compound	symmetry	case	theory	remark	result
HfPtTi₂S₈	P3m1, no. 156	-	r²SCAN	doubtful: it includes the strain energy of another functional's geometry	E_f -1.32 eV per atom
1T-VSe₂	-	-2% [0001] uniaxial strain	HSE06+D3(BJ)	-	density of states within about 0.2 eV of the Fermi energy 0.221 states/eV per atom; spin polarisation of the electronic states near the Fermi level 81.99 %; maximum local spin moment 1.289 Bohr magnetons; strain-induced change in total energy 1.223 meV atom⁻¹; tension-positive uniaxial stress -0.988 GPa